DFT results

Crystal, Symmetry, System, Theory, Remark, Result
monoclinic HfO2, P21/c, "C on O's site next to Ta on Hf's site, charge -2, spin 1/2, on the O site with 4 Hf at a mean 2.20 Å, about C1 symmetry, nucleus: Hf with 6 O at 2.08 to 2.30 Å and 1 C at 2.15 Å, 3.9 Å from the atom with the most spin", DD-PBE0 on HSE06 geometries, -, atomic spin population (Voronoi partitioning) 0.032 electrons
hafnon (hafnium(IV) silicate), -, "point defect Mn_Hf, net spin 5 μB at charge +2 and 4 μB at charge +1", HISS, the spin is unsure; such values missed their lab check, "reorganization energy in charge state +1, from the optimized geometry of charge state +2 1.95 eV"
Mo(CO)₆ on bare low-quartz SiO₂(0001) with siloxane bridges, -, "coverage 0.70 per nm², intact", RPA+rSE@PBEsol//r2SCAN+rVV10, not checked against measurements, binding energy to the surface (negative if bound) -0.34 eV
F-terminated diamond(100)-(2×1) with one F per dimer atom, -, "etch step H(g) → H (on its neighbour C), with the surface's C-C parted (the first reaction of H• near the C-C back bond of (*C)2(*CF)CF), 1.01 nm² cell", HSE06-D3(BJ)//r2SCAN+rVV10, not checked against measurements, E_ads before reaction (negative = bound) -0.02 eV; product energy with respect to the separated reactants 0.75 eV
hexagonal lanthanum sesquioxide, -, "point defect Sb_La, charge +1, spin 1/2, about C3v symmetry, nucleus: O with 1 Sb at 1.99 Å and 3 La at 2.44 to 2.45 Å, 1.99 Å from the atom with the most spin", r2SCAN on HSE06 geometries, this charge is never the stable one, e²qQ/h for ¹⁷O -3.99 MHz; atomic spin population (Voronoi partitioning) -0.006 electrons
MgO, Fm-3m, "Hg on Mg's site, charge -1, spin 1/2, about Oh symmetry, nucleus: Hg with 6 O at 2.36 Å, part of the defect and with the most spin", r2SCAN on HSE06 geometries, -, atomic spin population (Voronoi partitioning) 0.315 electrons
bare Pt(111) surface, -, "ordered monolayer of the amine C12H27N (R-NH2 → RNH2*, R = dodecyl), 3.75 molecules per nm², 1 per cell", rev-vdW-DF2, this kind of calculation missed its lab check; such tilts were far too large, tail tilt angle θ from the surface normal 49 degrees
Ru₅₀Ta₅₀ in amorphous form, -, melt-quenched, LDA on PBEsol geometries, a learned potential made the glass, density of states at the Fermi level 0.77 states/(eV atom)
gas-phase protolysis Ir(CH2CHCHCH2)Cp + HCOOH → Ir(CH2CHCHCH2)(HCOO) + CpH, -, -, transition-state theory with Eckart tunneling on PBE0-D3(BJ)//ωB97X-D3(BJ), the same calculation in ωB97M-V missed its lab check on rates, decadic logarithm of the reaction rate constant in cm³ per molecule per second at 100 °C in the high-pressure limit -32.9; decadic logarithm of the reaction rate constant in cm³ per molecule per second at 200 °C in the high-pressure limit -29.0; decadic logarithm of the reaction rate constant in cm³ per molecule per second at 300 °C in the high-pressure limit -26.4; decadic logarithm of the reaction rate constant in cm³ per molecule per second at 400 °C in the high-pressure limit -24.6
bare Ru(0001), -, "band of the skeletal bend at N bonded to two C and two Ru (mixed with the antisymmetric Ru-N stretch of N bonded to two C and two Ru; skeletal bend at Ru bonded to N and 9 Ru; the lower in wavenumber of 2 such; one mode per cell) at the reacting site before the step SiMe3* → SiMe2* + Me* (earlier: SiMe3(NMe2) dissociates at its bond to NMe2), 1.0 nm² cell", GGA-PBEsol, not checked against measurements, "infrared intensity I⊥ (per cell, field perpendicular to the surface plane) 0.0 km/mol"
"CH₂CHCHC* on NiSi(010) (Ni/Si termination, cell with b < a < c)", -, -, RPBE//rev-vdW-DF2, the same calculation in rev-vdW-DF2 missed its lab check, ΔE_form (ref. CH₄(g) and H₂(g)) 4.78 eV
non-crystalline Ga-Zn oxide of metal composition Ga:Zn = 1:1, -, "Zn atom (bonded to 4 O at 1.91 to 2.11 Å) (the higher in coupling of 2 such), defect-free, quenched sample 7", r²SCAN, such values missed their lab check; a learned potential made the glass, C_Q(⁶⁷Zn) 37.9 MHz; asymmetry ηQ of the quadrupole coupling tensor 0.40